{"formula": "monoclinic gallia", "case": "(110)-oriented surface, 12.0 Å thick", "xc": "PBE+D3(BJ)", "remark": "doubtful: it includes the strain energy of another functional's geometry", "surface energy γ [J/m²]": 1.8}
{"formula": "VSSe", "case": "isolated sheet", "xc": "RPBE", "remark": "doubtful", "magnetic moment [Bohr magnetons per atom]": 0.3}
{"formula": "WMoTe4", "case": "sheet", "xc": "optB88-vdW", "workfunction [eV]": 4.7}
{"formula": "KFe₂As₂", "sg": "No. 139", "xc": "DFT (PBEsol)", "density of states within about 0.2 eV of the Fermi energy [states/eV per atom]": 0.834, "spin polarisation of the electronic states near the Fermi level [%]": -64.72, "highest spin moment of any atom [μB]": 0.814}
{"formula": "In₆N₅P", "sg": "No. 156", "case": "V_N× defect (site 3 of 5), 36-atom cell, chemical potentials of the pure elements", "xc": "DFT-LDA", "remark": "doubtful: it includes the strain energy of another functional's geometry", "energy of formation [eV]": 1.7}
{"formula": "RbO", "sg": "No. 71", "xc": "SevenNet-l3i5 (machine-learned potential)", "atomic volume [A^3/atom]": 23}
{"formula": "zinc silicon nitride (ZnSiN₂)", "sg": "No. 156", "xc": "r2SCAN meta-GGA", "harmonic mean of the directional hole effective masses [m_0]": 0.743}
{"formula": "Ge₅Si₇", "sg": "No. 156", "case": "P_Si defect (site 4 of 7), 1 in every 21 substituted", "xc": "DFT (PBE)", "remark": "doubtful", "total spin magnetic moment of the cell [μB]": 0.427, "highest spin moment of any atom [μB]": 0.022}
{"formula": "Zn₄TeS₃", "sg": "No. 215", "case": "Br_Te defect, 1 in every 4 substituted", "xc": "PET-OMat-S (machine-learned potential)", "substitution energy E_sub [eV]": 0.0}
{"formula": "Mo₂WTe₆", "case": "isolated sheet", "xc": "DFT-LDA", "calculated energy gap [eV]": 1.2}
{"formula": "halite (table salt)", "case": "(110)-oriented surface, 4.0 Å thick", "xc": "PBE+D3(BJ)", "electron affinity (EA) [eV]": 2.1, "experiment": "NaCl (Fm-3m): electron affinity = 0.5 eV"}
{"formula": "Na2Zn2S3", "sg": "P21/c", "case": "(010) surface, 3.5 Å film", "xc": "HSE06@PBE", "electron affinity (EA) [eV]": 1.9}
{"formula": "Fe₃NiAs₂", "sg": "No. 31", "xc": "DFT (PBEsol)", "formation energy from the elements [eV atom⁻¹]": -0.2}
{"formula": "Sn₃Si", "sg": "No. 122", "xc": "rev-vdW-DF2", "density of states within about 0.2 eV of the Fermi energy [states/eV per atom]": 0.497}
{"formula": "zinc-blende ZnS", "case": "(110)-oriented surface, 9.5 Å thick", "xc": "DFT (PBEsol)", "surface energy γ [J/m²]": 0.5}
{"formula": "V3S4", "sg": "P63/m", "case": "(0001) surface, 4.8 Å film", "xc": "DFT (PBEsol)", "workfunction [eV]": 4.7}
{"formula": "CoPt", "sg": "No. 166", "case": "(11-20)-oriented surface, 6.6 Å thick", "xc": "PET-OMat-S (machine-learned potential)", "surface energy γ [J/m²]": 2.2}
{"formula": "In₃AlP₄", "sg": "No. 115", "case": "Oᵢ× defect, 32-atom cell, chemical potentials of the pure elements", "xc": "DFT-LDA", "remark": "doubtful: it includes the strain energy of another functional's geometry", "energy of formation [eV]": -2.6}
{"formula": "PAsO₄", "sg": "No. 62", "case": "isolated sheet, 3 monolayers", "xc": "MACE-MPA-0+D3(BJ) (machine-learned potential)", "energy of cleavage [J/m²]": 0.8}
{"formula": "CoNiSi₄", "sg": "No. 59", "case": "Co_Ni× defect, 24-atom cell, chemical potentials of the pure elements", "xc": "DFT (PBEsol)", "energy of formation [eV]": -0.3}
{"formula": "fcc platinum", "case": "(001)-oriented surface, 9.9 Å thick", "xc": "DFT-LDA", "remark": "doubtful: it includes the strain energy of another functional's geometry", "surface energy γ [J/m²]": 2.5, "experiment": "Pt (Fm-3m): mean surface energy = 2.28 J/m² (solid at melting point)"}
{"formula": "trigonal strontium digermanide", "case": "Ba_Sr defect, 1 in every 9 substituted", "xc": "DFT (PBE)", "substitution energy E_sub [eV]": 0.0}
{"formula": "rock-salt rubidium hydride", "case": "(110)-oriented surface, 8.4 Å thick", "xc": "revPBE+D3(BJ)", "ionization energy [eV]": 2.7}
{"formula": "CsKS", "sg": "No. 216", "case": "(110)-oriented surface, 8.2 Å thick", "xc": "HSE06@PBE", "ionization energy [eV]": 4.0}
{"formula": "Ge₂SiC", "sg": "No. 160", "case": "Sb_Si defect, 1 in every 7 substituted", "xc": "DFT-LDA", "lattice parameter a [Å]": 3.575, "lattice parameter c [Å]": 17.75, "mean shortest interatomic distance from the doping site [Å]": 2.150, "change in cell volume per atom [%]": 3.198}
{"formula": "Cd₅Se₃Te₂", "sg": "No. 44", "xc": "bond-order (force field)", "atomic volume [A^3/atom]": 30}
{"formula": "ScAl₅N₆", "sg": "No. 146", "case": "O_N defect (site 4 of 4), 1 in every 12 substituted", "xc": "SevenNet-0 (machine-learned potential)", "substitution energy E_sub [eV]": -2.2}
{"formula": "Ga₅PAs₄", "sg": "No. 160", "case": "(11-20)-oriented surface, 6.0 Å thick", "xc": "DFT-LDA", "electron affinity (EA) [eV]": 4.9}
{"formula": "lead(II) metavanadate (PbV₂O₆)", "sg": "No. 12", "case": "isolated sheet, 1-layer slab", "xc": "DFT-LDA", "electron affinity (EA) [eV]": 5.6}
{"formula": "Ti₂NbAl₉", "sg": "No. 2", "case": "V_Al× defect (site 4 of 4), 24-atom cell, chemical potentials of the pure elements", "xc": "revPBE", "remark": "doubtful: it includes the strain energy of another functional's geometry", "energy of formation [eV]": 2.3}
{"formula": "cubic boron monoarsenide", "sg": "No. 216", "case": "(110)-oriented surface, 15.3 Å thick", "xc": "DFT-LDA", "ionization energy [eV]": 5.3}
{"formula": "Sn₃Si₅", "sg": "No. 160", "case": "V_Si× defect (site 2 of 5), 32-atom supercell", "xc": "DFT (PBE)", "mean outward relaxation of the nearest neighbours around the defect [Å]": -0.176, "maximum atomic displacement in the host lattice [Å]": 0.189}